According to r2SCAN meta-GGA, Zn2SnO4 (P4122), with 25% of Sn replaced by Ge (3.1 × 10^21 cm^-3) (regularly spaced neutral dopants, constrained to the pristine r2SCAN cell) (remark: not checked against measurements) has a mean stress-free linear lattice strain of -0.841 %, a lattice strain parallel to c on releasing the cell constraint of -0.940 %, an in-plane lattice strain (⊥ c) on relaxing the cell of -0.792 %, a linear lattice dilation per unit dopant density of -2.73 Å^3 and a calculated Eg(strained) − Eg(unstrained) for the dopant-induced lattice strain alone of 0.108 eV.
At the r2SCAN meta-GGA level, BAs (F-43m) with 6.25% of the B atoms replaced by Zn (2.3×10²¹ cm⁻³) (regularly spaced neutral dopants, constrained to the pristine r2SCAN cell) (remark: not checked against measurements) shows a mean stress-free linear lattice strain of 1.060 %, a linear lattice dilation per unit dopant density of 4.64 Å^3 and a calculated Eg(strained) − Eg(unstrained) for the dopant-induced lattice strain alone of 0.033 eV.
At the r²SCAN+rVV10 level, bromine-doped 2H-WSe2 (P63/mmc) at a doping level of 3.2×10²⁰ atoms/cm³ (1% Se-site substitution) (periodically doped layered bulk, dopants neutral, r2SCAN+rVV10 cell kept as before doping) (remark: not checked against measurements) shows a mean stress-free linear lattice strain of -0.044 %, a lattice strain parallel to c on releasing the cell constraint of -0.048 %, an in-plane lattice strain (⊥ c) on relaxing the cell of -0.043 %, a linear lattice dilation per unit dopant density of -1.37 Å^3 and a calculated Eg(strained) − Eg(unstrained) for the dopant-induced lattice strain alone of -0.002 eV.
At the r2SCAN meta-GGA level, La-substituted R3m InGaZnO4 (Zn-site fraction 6.25%, dopant density 7.7×10²⁰ cm⁻³) (regular array of neutral impurities, Ga and Zn on separate planes, crystal clamped at its undoped r2SCAN lattice) (remark: not checked against measurements) shows a mean stress-free linear lattice strain of 0.494 %, a lattice strain parallel to c on releasing the cell constraint of 0.981 %, an in-plane lattice strain (⊥ c) on relaxing the cell of 0.250 %, a linear lattice dilation per unit dopant density of 6.44 Å^3 and a calculated Eg(strained) − Eg(unstrained) for the dopant-induced lattice strain alone of -0.069 eV.
At the r2SCAN meta-GGA level, Fd-3m diamond doped to a level of 1.4×10²¹/cm³ by replacing 0.781% of its C with B (regularly spaced neutral dopants, constrained to the pristine r2SCAN cell) shows a mean stress-free linear lattice strain of 0.081 % and a linear lattice dilation per unit dopant density of 0.58 Å^3.